{"compound": "Al2CFe2Y", "space_group": "P4/mmm, no. 123", "method": "MS-PBEl", "density of states within about 0.4 eV of the Fermi level [states/eV per atom]": 0.383}
{"compound": "Al2InGa2As5", "space_group": "Cm", "system": "-2.4% biaxial strain in the (010) plane", "method": "HSE", "lattice constant a [Å]": 20.68, "lattice constant b [Å]": 4.136, "lattice constant c [Å]": 5.627, "density [g/cm³]": 4.895, "mean distance to the nearest neighbour [Å]": 2.437, "shortest distance from In to its first shell of neighbours [Å]": 2.581}
{"compound": "AsAu", "space_group": "Imma, no. 74", "system": "lattice parameters set to AuP values", "method": "LDA", "density of states within about 0.2 eV of the Fermi level [states/eV per atom]": 0.036}
{"compound": "VHf2NbC4", "space_group": "Cmmm", "method": "GGA-PBEsol", "lowest optical phonon at the zone centre (negative if imaginary) [cm⁻¹]": 114.9}
{"compound": "GeMg2P4Sn", "space_group": "I-4, no. 82", "method": "GGA-PBEsol", "volume [Å³/atom]": 23.4}
{"compound": "Y2ScNa3O6", "space_group": "C2/m", "system": "on the lattice of Y2ScCu3O6", "method": "GGA-PBEsol", "remark": "without LO-TO splitting", "highest zone-center phonon [cm-1]": 771}
{"compound": "orthorhombic InO4V", "system": "-1.6% uniaxial strain parallel to [100]", "method": "LDA", "energy relative to the unstrained cell [meV/atom]": 1.530, "uniaxial stress, positive in tension [GPa]": -2.286}
{"compound": "HfS4Se2Sn2", "space_group": "P-3m1, no. 164", "method": "r²SCAN+D3(BJ)", "volume [Å³/atom]": 23.9}